First-principles data

PBEsol run on Ca2Cu3Ga (P63/mmc) (remark: without LO-TO splitting) finished: top zone-centre optical mode = 220 cm⁻¹
PBEsol run on Ca3Au9Sn2 (C2/m) (remark: doubtful: it relaxed to a cell whose proportions differ from the given one's by over 8%; without LO-TO splitting) finished: top zone-centre optical mode = 176 cm⁻¹
PET-OMat-S (machine-learned potential) run on Pd6Au5In (Immm) (remark: without LO-TO splitting) finished: top zone-centre optical mode = 178 cm⁻¹
PBEsol run on Rh3Cu (P-6m2) (remark: without LO-TO splitting) finished: top zone-centre optical mode = 259 cm⁻¹
PET-OMAD-S (machine-learned potential) run on Y2Pt2Bi (P4/mbm) (remark: without LO-TO splitting) finished: top zone-centre optical mode = 183 cm⁻¹
PBEsol run on CaPtAuAl2 (P4/nmm) (remark: without LO-TO splitting) finished: top zone-centre optical mode = 339 cm⁻¹
PBEsol run on Nb3Pd2 (I4/mmm) (remark: without LO-TO splitting) finished: top zone-centre optical mode = 239 cm⁻¹
PBEsol run on Cd5S3Te2 (Imm2) (remark: without LO-TO splitting) finished: top zone-centre optical mode = 287 cm⁻¹
PET-OMat-S (machine-learned potential) run on LaZrPd2Sb2 (P-3m1) (remark: without LO-TO splitting) finished: top zone-centre optical mode = 176 cm⁻¹
PET-OMat-S (machine-learned potential) run on LaAuAsH (P3m1) (remark: without LO-TO splitting) finished: top zone-centre optical mode = 1274 cm⁻¹
PET-MAD-S 1.6 (machine-learned potential) run on V3SiC (Cmcm) (remark: without LO-TO splitting) finished: top zone-centre optical mode = 734 cm⁻¹
PET-OMat-S (machine-learned potential) run on TiRuPtAl (P4mm) (remark: without LO-TO splitting) finished: top zone-centre optical mode = 373 cm⁻¹
PET-OMAD-S (machine-learned potential) run on La3Rh2CuIn3 (P-62m) (remark: without LO-TO splitting) finished: top zone-centre optical mode = 168 cm⁻¹
PBEsol run on Nb2WTiO8 (Cmmm) (remark: without LO-TO splitting) finished: top zone-centre optical mode = 688 cm⁻¹
PET-OMat-S (machine-learned potential) run on Ni2MoGe3 (Pmc21) (remark: without LO-TO splitting) finished: top zone-centre optical mode = 299 cm⁻¹
PBEsol run on ordered HgSe0.4Te0.6 (I-4m2) (remark: without LO-TO splitting) finished: top zone-centre optical mode = 153 cm⁻¹
PBEsol run on Cs2CaSe2 (Ibam) (remark: without LO-TO splitting) finished: top zone-centre optical mode = 272 cm⁻¹
rev-vdW-DF2 run on CdAt2 (P-3m1) (remark: without LO-TO splitting) finished: top zone-centre optical mode = 117 cm⁻¹
MACE-MPA-0 (machine-learned potential) run on HfV2O6 (C2/m) (remark: without LO-TO splitting) finished: top zone-centre optical mode = 919 cm⁻¹
PET-MAD-S 1.6 (machine-learned potential) run on MgCu2In2S5 (Cm) (remark: without LO-TO splitting) finished: top zone-centre optical mode = 377 cm⁻¹
PBEsol run on Ca2Pd6Sb (C2/m) (remark: without LO-TO splitting) finished: top zone-centre optical mode = 263 cm⁻¹
PET-OMAD-S (machine-learned potential) run on RuCu5 (C2/m) (remark: without LO-TO splitting) finished: top zone-centre optical mode = 259 cm⁻¹
PET-MAD-S 1.6 (machine-learned potential) run on Y6SbTe3S2 (C2/m) (remark: without LO-TO splitting) finished: top zone-centre optical mode = 272 cm⁻¹
r2SCAN run on FePt4Pd (P4/mmm) (remark: doubtful; without LO-TO splitting) finished: top zone-centre optical mode = 258 cm⁻¹